Computed values

Crystal	Symmetry	System	Theory	Remark	Result
monoclinic Ag<sub>2</sub>Cu<sub>3</sub>PdSn<sub>2</sub>	Pm, #6	-	r2SCAN meta-GGA	-	electronic density of states near the Fermi level (within about 0.2 eV) 0.307 states/eV per atom
hexagonal In<sub>2</sub>N	P6<sub>3</sub>mc, #186	in the Sc<sub>2</sub>N lattice	r2SCAN meta-GGA	-	electronic density of states near the Fermi level (within about 0.2 eV) 0.216 states/eV per atom
trigonal Ge<sub>3</sub>Si<sub>2</sub>C	P3m1, #156	-	DFT (PBEsol)	-	electronic density of states near the Fermi level (within about 0.2 eV) 0.140 states/eV per atom
Sc2PdZn	Fm-3m	-	WC	-	electronic density of states near the Fermi level (within about 0.2 eV) 0.628 states/eV per atom; average electron speed at the Fermi level 4.651 10⁵ m/s
beta-Nb2C	P-31m	-2% uniaxial strain along [11-20]	DFT (PBEsol)	-	electronic density of states near the Fermi level (within about 0.2 eV) 0.440 states/eV per atom; energy relative to the unstrained structure 5.845 meV atom⁻¹; axial stress under uniaxial loading (tensile positive) -6.477 GPa
trigonal PtCu<sub>5</sub>Al<sub>4</sub>	P3m1, #156	-	r2SCAN meta-GGA	doubtful	electronic density of states near the Fermi level (within about 0.2 eV) 0.367 states/eV per atom
tetragonal B<sub>4</sub>N<sub>2</sub>AsSb	P-4m2, #115	-	r2SCAN meta-GGA	-	electronic density of states near the Fermi level (within about 0.2 eV) 0.120 states/eV per atom
hexagonal Ti<sub>2</sub>ZrRuN<sub>4</sub>	P-6m2, #187	external pressure of 3 GPa	HSE12	-	electronic density of states near the Fermi level (within about 0.2 eV) 0.460 states/eV per atom
tetragonal FeNi<sub>6</sub>Zn	P4/mmm, #123	-	WC	-	electronic density of states near the Fermi level (within about 0.2 eV) 0.775 states/eV per atom; spin polarisation of the electronic states near the Fermi level -46.24 %; maximum local spin moment 2.671 Bohr magnetons; magnetocrystalline anisotropy energy E<sub>MCA</sub> (positive favors an easy axis) 0.001 meV atom⁻¹; MAE density (easy axis if positive) 0.010 MJ/m³; μ<sub>orb</sub> of the most magnetic element 0.061 Bohr magnetons
tetragonal SrPd<sub>2</sub>Si<sub>2</sub>	P4/nmm, #129	shear strain of +2.25% between the [001] and [110] directions	r2SCAN meta-GGA	-	electronic density of states near the Fermi level (within about 0.2 eV) 0.428 states/eV per atom; energy relative to the unstrained structure 1.675 meV atom⁻¹; shearing stress 1.294 GPa
monoclinic TaPtS<sub>2</sub>Se<sub>2</sub>	P2/m, #10	-	r2SCAN+D3(BJ)	-	electronic density of states near the Fermi level (within about 0.2 eV) 0.509 states/eV per atom
orthorhombic MoP<sub>2</sub>	Cmc2<sub>1</sub>, #36	external pressure of 6 GPa	HSE06 hybrid DFT	-	electronic density of states near the Fermi level (within about 0.2 eV) 0.113 states/eV per atom